Computed values

According to rev-vdW-DF2, SiF2I2* ⟶ SiF2I* + I* at the Si-terminated (011) facet of IrSi (lattice constants b < a < c) has a Si-I distance in the transition state (breaking bond) of 2.87 Å, a magnitude of the transition state's imaginary frequency (rigid slab) of 37 cm-1, a net Bader charge on the adsorbate in the transition state of -0.26 e and a zero-point correction to the forward barrier of -0.04 eV.

According to r2SCAN-D4//ωB97X-D3(BJ), NF⁻ formation by electron attachment to gas-phase NFCl with loss of a neutral chlorine atom (remark: not checked against measurements) has a thermochemical threshold energy at 0 K of 2.03 eV.

According to BEEF-vdW on rescaled rev-vdW-DF2 geometries, F diffusion in Mo toward the stepped (321) surface (1.8 F atoms/nm², from its most stable site 2.15 to 4.3 Å deep to that up to 2.15 Å deep) (remark: not checked against measurements) has an overall barrier (without zero-point energy) of 0.19 eV.

According to r2SCAN meta-GGA, the Mg_Si–H_i pair in low quartz (silica) (charge -1) (remark: such values missed their lab check) has an initial-state O 1s binding-energy shift from the perfect crystal (one atom 3.2 Å from the defect's centre) of -0.55 eV, an initial-state O 1s binding-energy shift from the perfect crystal (one atom 3.4 Å from the defect's centre) of -1.10 eV, an initial-state Si 2p binding-energy shift from the perfect crystal (one atom 3.5 Å from the defect's centre) of -1.78 eV, an initial-state O 1s binding-energy shift from the perfect crystal (mean over 2 atoms 3.5 Å from the defect's centre) of -0.47 eV, an initial-state Si 2p binding-energy shift from the perfect crystal (one atom 3.6 Å from the defect's centre) of -1.76 eV and an initial-state O 1s binding-energy shift from the perfect crystal (one atom 3.7 Å from the defect's centre) of -0.51 eV.

According to r2SCAN+rVV10, HNMe2 adsorbed on bare wurtzite ZnO(10-10) (coverage 0.75 per nm², intact) has a shortest bond from adsorbate N to surface Zn of 2.04 Å, a shortest hydrogen bond (N-H···O, from the adsorbate's H to the acceptor) of 1.84 Å, a largest change in N-H bond length on adsorption of 0.021 Å and a largest change in C-N bond length on adsorption of 0.018 Å.

At the HSE06-D3(BJ)//r2SCAN+rVV10 level, the reaction O-H* + (O)2HfCl2* → (O)3HfCl* + HCl (later ligand exchange; following O-H* + HfCl4 → O-HfCl3* + HCl and then O-H* + O-HfCl3* → (O)2HfCl2* + HCl; the grafted Hf is bonded to three O of the surface; one surface proton has also moved) on hydroxylated monoclinic HfO2(001), with 7.6 bridging OH per nm² (1.06 nm² cell) (remark: r2SCAN+rVV10 missed its lab check on barriers; may be largely strain; the saddle may be that of another motion) shows an activation barrier of 1.51 eV, a reverse barrier (from an intermediate) of 0.47 eV and an overall barrier (largest rise from any state to a later one, desorption included) of 1.85 eV.

At the harmonic transition-state theory on r2SCAN+rVV10//rev-vdW-DF2 level, the reaction TaH3Cp2* + H* → TaH3(Cp)* + CpH* on Si-terminated TaSi2(10-12) (remark: the same calculation in rev-vdW-DF2 missed its lab check on barriers; a lower path, on which other bonds change too, may exist; only an estimate, as no saddle converged; further bonds break past the saddle) shows a log10 of the forward rate constant in s⁻¹ (200 °C, per site at unit coverages) of -7.0, a log10 of the forward rate constant in s⁻¹ (300 °C, per site at unit coverages) of -3.4 and a log10 of the forward rate constant in s⁻¹ (400 °C, per site at unit coverages) of -0.9.

At the rev-vdW-DF2//r2SCAN+rVV10 level, aniline adsorbed on Si(111), with one H on each top Si atom (coverage 0.87 per nm², intact) (remark: not checked against measurements) shows an adsorption energy (negative if bound) of -0.41 eV.

At the r2SCAN ΔSCF on r2SCAN+rVV10 geometries level, a Br atom (bonded to Ga of the surface; accepting an H bond from O) of reacted HBr (split into Br (on Ga) and H (on O)) on amorphous InGaZnO4 surface at a coverage of 6.9 OH per nm² (coverage 0.86 per nm²) (remark: its lab check passed, but had no case like this; one small patch, and a learned potential made the glass; the surface is metastable, as it has a lower form; other products may be lower) shows a core-level Br 3d5/2 binding energy (from the vacuum level of the adsorbate-free surface, calibrated to one measured line) of 74.08 eV.

According to r2SCAN+rVV10//rev-vdW-DF2, HCOO* → HCO* + O* on Ru(0001) (remark: the same calculation in rev-vdW-DF2 missed its lab check) has an activation barrier from the adsorbed reactant of 0.94 eV.

At the r2SCAN-D4//ωB97X-D3(BJ) level, the gas-phase ligand exchange YCl3 + AlH3 → YHCl2 + AlH2Cl (remark: not checked against measurements) shows a reaction enthalpy at 298 K of 70.1 kJ/mol.

According to harmonic transition-state theory on r2SCAN+rVV10//rev-vdW-DF2, the surface reaction CH3CH(CH2)NCHCNC(CH2)CH2* + O* ⟶ CH3CH(CH)NCHCNC(CH2)CH2* + OH* on the Ni(111) slab (remark: the same calculation in rev-vdW-DF2 missed its lab check on barriers; its magnetic state may differ from rev-vdW-DF2's) has a log10 of the forward rate constant in s⁻¹ (200 °C, per site at unit coverages) of 4.4, a log10 of the forward rate constant in s⁻¹ (300 °C, per site at unit coverages) of 6.0, a log10 of the forward rate constant in s⁻¹ (400 °C, per site at unit coverages) of 7.1 and a log10 of the backward rate constant in s⁻¹ (300 °C, per site at unit coverages) of 4.6.

At the B2GP-PLYP-D3(BJ)//ωB97X-D3(BJ) level, ion-pair production in the gas phase (e + Ni(C2H4)(CO) → CO⁺ + Ni(C2H4)⁻ + e) (remark: not checked against measurements; the double hybrid and the other functionals disagree) shows a thermochemical threshold energy at 0 K of 16.67 eV.

At the r2SCAN meta-GGA level, a Zn atom (neighbours O at 1.94, 1.96, 1.99 and 2.11 Å; nearest metal Zn at 2.89 Å; 3.43 Å from the defect) at interstitial H (charge 0; as H on metal; nearest metals Zn at 1.7 Å, Zn at 1.7 Å, Ga at 2.9 Å, Zn at 3.0 Å and Zn at 3.1 Å) in amorphous Ga-Zn oxide (Ga:Zn = 1:5) (remark: a learned potential made the glass; the structure isn't a minimum in HSE06; the isotropic part lacks core polarization; this form is never the stable one in HSE06) shows an isotropic ⁶⁷Zn hyperfine coupling of -9.2 MHz, a principal ⁶⁷Zn hyperfine value (smallest in size) of -8.0 MHz, a principal ⁶⁷Zn hyperfine value (middle in size) of -8.7 MHz and a principal ⁶⁷Zn hyperfine value (largest in size) of -11.0 MHz.

According to RPBE//rev-vdW-DF2, the reaction Al(CH3)3* → Al(CH3)2* + CH3* on Al-terminated RuAl(100) precovered with 2.8 CH3 per nm² (1.07 nm² cell) has an activation barrier from the adsorbed reactant of 0.95 eV, an energy of the transition state relative to the gas-phase reactant of 0.54 eV and an energy of the transition state less that on the clean surface, both relative to the gas of 0.24 eV.

At the ωB97M-V/SMD//B3LYP-D4 with no outer waters level, the aqueous conversion of [NiCl3(OH)(H2O)]²⁻ (distorted trigonal bipyramidal, triplet) to [NiCl3(OH)]²⁻ (tetrahedral, triplet) (balanced by liquid water) (remark: not checked against measurements; a species may have a lower form) shows a standard Gibbs energy change at 25 °C of -12.4 kJ/mol.